Computed values

Calculations on LaFeNi4 in P-6m2, No. 187 (biaxial ε_∥ = +1.5%, (0001) plane) with GGA-PBEsol yield a magnetic moment per atom of 0.65 μB per atom.

With GGA-PBE, we obtain for CsCeO2 in P4/mmm (+1% uniaxial strain along [001]) a magnetic moment per atom of 0.20 μB per atom.

Calculations on RuCo5 in P2/m, No. 10 (+1% strain along [010], no Poisson relaxation) with revPBE yield a magnetic moment per atom of 1.45 μB per atom.

Calculations on FeCo3PtNi3 in P4mm (-1% uniaxial strain along [001]) with GGA-PBE yield a magnetic moment per atom of 1.27 μB per atom.